{"compound": "Rh4Pt5Zn", "space_group": "P4/mmm", "method": "DFT-r2SCAN", "remark": "doubtful: it includes the strain energy of another functional's geometry", "ΔHf [eV atom⁻¹]": -0.12}
{"compound": "Bi2Au3Mg8", "space_group": "Cmmm, #65", "method": "DFT-r2SCAN", "ΔHf [eV atom⁻¹]": -0.42}
{"compound": "AgGaO2 (silver gallate)", "space_group": "I-42d, #122", "method": "SevenNet-l3i5 (machine-learned potential)", "ΔHf [eV atom⁻¹]": -1.17}
{"compound": "Sn3TaS6Se2", "space_group": "Pm, #6", "method": "DFT (LDA)", "remark": "doubtful: it includes the strain energy of another functional's geometry", "ΔHf [eV atom⁻¹]": -0.58}
{"compound": "V2CAs2", "space_group": "R-3m, #166", "system": "atomically thin sheet, 1 layer", "method": "HSE06+D3(BJ)", "remark": "doubtful: it includes the strain energy of another functional's geometry", "ΔHf [eV atom⁻¹]": -0.34}
{"compound": "Cu4Pd5W", "space_group": "P4/mmm, #123", "method": "DFT-PBEsol", "ΔHf [eV atom⁻¹]": -0.09}
{"compound": "Zn3AsPO8", "space_group": "P1", "method": "SCAN+rVV10", "remark": "doubtful: it includes the strain energy of another functional's geometry", "ΔHf [eV atom⁻¹]": -1.89}
{"compound": "Ga6CoBa", "space_group": "P4/mmm, #123", "method": "vdW-DF-cx", "remark": "doubtful: it includes the strain energy of another functional's geometry", "ΔHf [eV atom⁻¹]": -0.36}